DFT results

[r2SCAN+rVV10] a free-standing (110) film of 4 cation layers cut from polar orthorhombic (Pmn21) HfO2, indexed on a 3.4 × 5.1 × 3.8 Å cell, bare (remark: not checked against measurements): effective coordination number (ECN) in cation layer 1 from the surface, top and bottom averaged = 5.65, effective coordination number (ECN) in cation layer 2 from the surface, top and bottom averaged = 6.7
[r2SCAN+rVV10] freestanding Hf0.5Zr0.5O2 membrane with (001) faces and 6 cation layers, derived from the tetragonal P42/nmc polymorph, top and bottom each with 2 NH instead of O per 26 Å² cell, alternating atomic layers of Hf and Zr, (hkl) in the 3.6 × 3.6 × 5.2 Å setting (remark: not checked against measurements; it may have no barrier to the lower form; only metastable): effective coordination number (ECN) in cation layer 1 from the surface, top and bottom averaged = 5.0, effective coordination number (ECN) in cation layer 2 from the surface, top and bottom averaged = 6.3, effective coordination number (ECN) in cation layer 3 from the surface, top and bottom averaged = 6.5
[r2SCAN+rVV10] M-phase (P21/c) ZrO2 (110) film with 8 layers of metal ions and vacuum on both sides, pristine surfaces, 2D lattice optimized, areas of the initial as-cut cell (remark: not checked against measurements): effective coordination number (ECN) in cation layer 1 from the surface, top and bottom averaged = 5.3, effective coordination number (ECN) in cation layer 2 from the surface, top and bottom averaged = 6.4, effective coordination number (ECN) in cation layer 3 from the surface, top and bottom averaged = 6.6, effective coordination number (ECN) in cation layer 4 from the surface, top and bottom averaged = 6.6